DFT results

bare W(110), surface W atom (bonded to 10 W, and to Mo of the adsorbate; level with the adsorbate-free surface's top heavy atom) beside reacted MoF6 (split into F4Mo (on W) and 2 × F (on W)), coverage 0.88 per nm² by r²SCAN ΔSCF on r²SCAN+rVV10 geometries (remark: its lab check passed, but had no case like this; other products may be lower) -> W 4f7/2 binding energy (referenced to the Fermi level, calibrated to one measured line) 31.02 eV, tungsten 4f7/2 core-electron binding energy shift (ΔCEBE) from the same level in the substrate -0.37 eV, W 4f7/2 core-level shift excluding final-state screening, relative to the same line of the substrate -0.34 eV, final-state term of ΔEB(W 4f7/2) relative to the substrate peak -0.03 eV